Computed values

HSE06-D3(BJ)//r²SCAN+rVV10 run on beta-ZrF4 (100), ligand transfer F* + AlH(CH3)2 → H* + AlF(CH3)2, which hands H to a top Zr atom (originally bonded to 6 F), 1.54 nm² supercell (remark: r2SCAN+rVV10 missed its lab check on barriers; a higher saddle may lie on the way; a lower path may exist) finished: barrier height measured from the adsorbed state = 0.65 eV, relative energy of the transition state, with the separated reactants as zero = -1.14 eV, backward barrier from the adsorbed product state = 0.35 eV, largest cumulative energy rise from any state to a later one on the reaction and desorption pathway = 2.26 eV
ωB97M-V/SMD//B3LYP-D4 run on the aqueous cleavage of the Si-O bond of Si(OH)3-OSn(OH)3 (a cluster model of a silicate of Sn) by H3PO4, 3 further explicit waters, etchant at 1 mol/L, associative path (remark: this method missed its lab check; the metal has fewer neighbors than in many solids, so may react far more easily than its film; the metal may hold too few waters; forms with a further bridge, which can be much lower, were left out) finished: ΔG‡ component at 25 °C from the electronic energy in vacuum = -17.8 kJ/mol, continuum solvation correction ΔΔG_solv to the free-energy barrier at 25 °C = 57.2 kJ/mol, ZPE part of the Gibbs barrier (25 °C) = 7.1 kJ/mol, finite-temperature enthalpy correction to the Gibbs free energy barrier (without ZPVE) at 25 °C = -3.6 kJ/mol, contribution of the entropy of activation to ΔG‡ at 25 °C (−TΔS‡) = 8.8 kJ/mol
RPBE ΔSCF on r²SCAN+rVV10 geometries run on bare NiAl(110), surface Al atom (bonded to 6 Ni and 3 Al, and to Cl and Mo of the adsorbate; 0.1 Å above the adsorbate-free surface's top heavy atom) beside reacted MoOCl4 (split into Cl3MoO (on Al and Ni) and Cl (on Al and Ni)), coverage 1.08 per nm² (remark: its lab check passed, but had no case like this; its calibration, in a metal, may not carry over; other products may be lower) finished: EB(Al 2p3/2) (EF = 0, calibrated to one experimental line) = 72.95 eV
LAK on r²SCAN geometries run on amorphous InGaZnO4 (cooled at 3 K/ps), O atom (bonded to 1 In and 2 Zn; 3.76 Å from the defect) at an O vacancy (charge +2; the missing O was bonded to 1 In, 1 Ga and 2 Zn; nearest metals Zn at 2.1 Å, Zn at 2.3 Å, In at 2.5 Å, Zn at 3.0 Å and Ga at 3.1 Å) (remark: such values missed their lab check; a learned potential made the glass; includes a lasting rearrangement of the glass) finished: oxygen-17 quadrupolar coupling C_Q = 2.75 MHz
transition-state theory on optB88-vdW//r²SCAN+rVV10 run on clean (111) surface of platinum, reaction [C2H5O]* + Ru(tmm)(CO)3 → [C2H5O]Ru(tmm)(CO)2* + CO (Ru(tmm)(CO)3 = tricarbonyl(trimethylenemethane)ruthenium) at a full inhibitor layer of ethanol (bound by EtOH → C2H5O* + ½ H2; 4.2 per nm²), supercell area 1.67 nm², p_gas = 10 Pa (remark: not checked against measurements; an unconfirmed saddle; the reference layer relaxed to a lower form; with estimated vibrations) finished: log₁₀ of the net reaction rate per surface site (s⁻¹) at 150 °C, side reactions ignored = -14.0, log₁₀ of the net reaction rate per surface site (s⁻¹) at 250 °C, side reactions ignored = -11.7, log₁₀ of the net reaction rate per surface site (s⁻¹) at 350 °C, side reactions ignored = -10.1
HSE06 hybrid DFT run on interstitial hydrogen near the interface between amorphous Al2O3 and the underlying amorphous InGa3Zn2O8, amorphous Al2O3 layer, 1.9 Å away from interface 1, bonded to 1 oxygen when the charge is +1 and to 1 gallium when it is -1 (remark: one site in one model; one charge is only metastable; its depth differs with its charge; this method missed its lab check; includes rebonding) finished: mass-weighted displacement ΔQ between charge states +1 and -1 = 10.3 amu^½ Å
ωB97X-D3(BJ) run on gaseous Hf(NH2NH)F3 finished: μ = 5.05 D
r²SCAN+rVV10 run on hydroxylated α-Al2O3(0001), with 15.3 bridging OH per nm², band of the rock of CH3 bonded to O (6 modes per cell) at the reacting site after the step O-H* + Hf(OMe)4 → O-Hf(OMe)3* + MeOH, 1.4 nm² cell (remark: not checked against measurements; the product may have lower forms) finished: IIR per cell (E ⊥ surface) = 13 km/mol